DFT results

At the r2SCAN+rVV10 level, the thallium plutonium chloride Tl2Pu2Cl7 in #65 shows a magnetic polarization J of 0.39 T and a spin polarization P at the Fermi energy of 100 %.
At the r2SCAN level, the lithium neptunium sulfide LiNpS2 in #141 shows a magnetic polarization J of 0.53 T.
At the r2SCAN level, the Ni-Rh-Ga compound Ni5Rh6Ga in #71 shows a magnetic polarization J of 0.69 T and a spin polarization P at the Fermi energy of -48 %.
According to r2SCAN, the europium nickel phosphide Eu2Ni12P7 in #174 has a magnetic polarization J of 0.002 T and a spin polarization P at the Fermi energy of -5 %.
According to r2SCAN, the Ta-Fe-Ni-Rh compound TaFeNiRh in #47 has a magnetic polarization J of 0.41 T and a spin polarization P at the Fermi energy of -88 %.
According to r2SCAN, the Zr-Co-Zn compound ZrCo6Zn6 in #71 has a magnetic polarization J of 0.65 T and a spin polarization P at the Fermi energy of 25 %.
According to r2SCAN+U, the magnesium iron niobium oxide MgFe2NbO6 in #1 has a magnetic polarization J of 0.11 T.
According to r2SCAN, CoPd6Cu in P4/mmm has a magnetic polarization J of 0.39 T and a spin polarization P at the Fermi energy of -46 %.
At the r2SCAN level, the Mn-Ni-Ga-Al compound Mn3Ni9Ga3Al in #221 shows a magnetic polarization J of 0.94 T and a spin polarization P at the Fermi energy of -42 %.
According to r2SCAN+rVV10, the thallium manganese telluride Tl2Mn3Te6 in #12 has a magnetic polarization J of 0.40 T and a spin polarization P at the Fermi energy of 83 %.
At the r2SCAN level, KFeCrS3 in P21/m shows a magnetic polarization J of 0.093 T and a spin polarization P at the Fermi energy of -100 %.
According to r2SCAN, the yttrium palladium silicide Y6PdSi2 in #189 has a magnetic polarization J of 0.15 T and a spin polarization P at the Fermi energy of 79 %.
According to r2SCAN+U, the actinium neptunium oxide Ac3NpO7 in #63 has a magnetic polarization J of 0.12 T.
According to r2SCAN+U, the barium vanadium oxide BaV8O16 in #2 has a magnetic polarization J of 0.40 T.
At the r2SCAN+rVV10 level, K2SrUTe4 in P2/m shows a magnetic polarization J of 0.078 T.
At the r2SCAN+U level, KCoFe(PO4)2 in #14 shows a magnetic polarization J of 0.14 T.
According to r2SCAN, LaAl12O19 in P63mc has a magnetic polarization J of 0.026 T and a spin polarization P at the Fermi energy of 80 %.
At the r2SCAN level, the Ca-Ta-Ni compound CaTaNi10 in #47 shows a magnetic polarization J of 0.28 T and a spin polarization P at the Fermi energy of -47 %.
According to r2SCAN+rVV10, C20H32MnN6O12 in #2 has a magnetic polarization J of 0.092 T.
According to r2SCAN, the Fe-Pd-Zn compound FePd2Zn in #123 has a magnetic polarization J of 0.75 T and a spin polarization P at the Fermi energy of -53 %.
At the r2SCAN+U level, CuMnAsO6 in #163 shows a magnetic polarization J of 0.14 T and a spin polarization P at the Fermi energy of 100 %.
According to r2SCAN, the lithium palladium neptunium oxide Li2PdNpO6 in #146 has a magnetic polarization J of 0.11 T.
According to r2SCAN, the uranium germanide U5Ge4 in #193 has a magnetic polarization J of 0.83 T and a spin polarization P at the Fermi energy of 76 %.
At the r2SCAN level, MoFeNi6 in P4/mmm shows a magnetic polarization J of 0.77 T and a spin polarization P at the Fermi energy of 31 %.